DFT results

Cu₃PtYLa₃ (Pmm2) was studied in r2SCAN, where its average DOS within approximately ±0.4 eV of the Fermi level equals 0.820 states/eV per atom, its G_H equals 13.16 GPa, its Young's modulus (Voigt–Reuss–Hill average) equals 36.74 GPa, its energy of mixing ΔE_mix (reference states: Y₄PtCu₃ and La₄PtCu₃, both in space group Pmm2) equals 7.788 meV/atom, its VRH Poisson's ratio equals 0.396 and its aggregate compressional wave velocity V_P equals 3.168 km s⁻¹.

TaSiGe2 (P-4m2) was studied in HSE12s, where its average DOS within approximately ±0.4 eV of the Fermi level equals 0.593 states/eV per atom.

La on the Ba site (La_Ba) (12-fold site) in tI32-BaGe₃ (1 out of 8) was studied in HSE06, where its average DOS within approximately ±0.4 eV of the Fermi level equals 0.327 states/eV per atom.

Within PBEsol, Sc substituting for Ti in A15 Ti3Ir (Pm-3n) (1 in 24) (remark: doubtful: the average over energy may be far from the value at the Fermi level itself, and can even change the other way) is found to have an average DOS within approximately ±0.4 eV of the Fermi level of 1.330 states/eV per atom.

Mn on the Ru site (Mn_Ru) in AgRuO₄ (C2/c) (1 out of 4) was studied in r2SCAN+rVV10, where its average DOS within approximately ±0.4 eV of the Fermi level equals 0.407 states/eV per atom.

Vanadium on the Al site in D0c AlPt₃ (1 out of 8) was studied in HSE06, where its average DOS within approximately ±0.4 eV of the Fermi level equals 0.399 states/eV per atom.

PbCu₆Pt₂Sr₄As₇ (Cm) (distant pair) was studied in PBEsol, where its average DOS within approximately ±0.4 eV of the Fermi level equals 0.364 states/eV per atom.

Within r2SCAN+SOC, AgPdSr₂ (P4/mmm) is found to have an average DOS within approximately ±0.4 eV of the Fermi level of 0.467 states/eV per atom.